Calculated properties

crystal & symmetry & method & result \\
\hline
O$_5$PRbV & P2$_1$2$_1$2$_1$ & r²SCAN+U & nearest neighbours (P–O) 1.52 Å; nearest neighbours (V–O) 1.59 Å; nearest neighbours (Rb–O) 2.86 Å \\
AcUS4 & C2/c & r²SCAN+rVV10 & nearest neighbours (U–S) 2.45 Å; nearest neighbours (Ac–S) 2.97 Å \\
AgAl$_5$LaPt & Imm2 & r2SCAN meta-GGA & nearest neighbours (Pt–Al) 2.41 Å; nearest neighbours (Ag–Al) 2.48 Å; nearest neighbours (La–Ag) 3.29 Å \\
Na2UHf2Te6 & C2/m & r²SCAN+rVV10 & nearest neighbours (Hf–Te) 2.91 Å; nearest neighbours (U–Te) 3.10 Å; nearest neighbours (Na–Te) 3.14 Å \\
ZrRh4Zn3 & R-3m & r2SCAN meta-GGA & nearest neighbours (Rh–Zn) 2.57 Å; nearest neighbours (Zr–Rh) 2.68 Å \\
C$_7$H$_5$Cl$_2$NO & Cc & r²SCAN+rVV10 & nearest neighbours (H–N) 1.03 Å; nearest neighbours (C–H) 1.08 Å; nearest neighbours (C–O) 1.23 Å; nearest neighbours (C–N) 1.34 Å; nearest neighbours (C–C) 1.38 Å; nearest neighbours (C–Cl) 1.73 Å \\
B$_6$Hf$_2$W & P6/mmm & r2SCAN meta-GGA & nearest neighbours (B–B) 1.76 Å; nearest neighbours (W–B) 2.46 Å; nearest neighbours (Hf–B) 2.48 Å \\
Ba$_6$Bi$_4$O & P4/mnc & r²SCAN+rVV10 & nearest neighbours (Ba–O) 2.41 Å; nearest neighbours (Bi–Bi) 3.53 Å \\
HgI$_2$Pb & R3m & r²SCAN+rVV10 & nearest neighbours (Pb–I) 3.23 Å; nearest neighbours (Hg–I) 3.85 Å \\
Na3Rh2PuS6 & C2/m & r2SCAN meta-GGA & nearest neighbours (Rh–S) 2.43 Å; nearest neighbours (Na–S) 2.71 Å; nearest neighbours (Pu–S) 2.72 Å \\
CaCuGe$_2$Ru & I$\bar{4}$m2 & r2SCAN meta-GGA & nearest neighbours (Cu–Ge) 2.44 Å; nearest neighbours (Ru–Ge) 2.44 Å; nearest neighbours (Ca–Ge) 3.16 Å \\
Co$_9$Ti$_2$Y & R$\bar{3}$m & r2SCAN meta-GGA & nearest neighbours (Co–Co) 2.34 Å; nearest neighbours (Ti–Co) 2.75 Å; nearest neighbours (Y–Co) 2.78 Å \\